Calculated properties

[GW (G0W0@r2SCAN)] Sr₂PI₂ (#12), start: r²SCAN: calculated band-gap energy = 2.39 eV
[r2SCAN+rVV10] AlSe (aluminum monoselenide) (#194), treated as non-magnetic: formation enthalpy = -0.82 eV per atom
[r2SCAN+rVV10] TlGaSe₂ (thallium gallium diselenide) (#140): mass per unit volume = 6.94 g/cm³, formation energy with respect to competing phases = -81 meV/atom, crystal binding energy relative to isolated atoms = 3.37 eV per atom; vs experiment: density 6.72 g/cm³ (TlSe type, high-pressure form II, directly measured density)
[PBE] La₂MnI (#227): largest atomic magnetic moment = 3.08 μB, saturation magnetisation μ_0M_s = 0.23 T, unsigned degree of spin polarisation at EF = 6 %, energetic preference for ferromagnetism over the lowest-lying alternative ordering = 15 meV per magnetic atom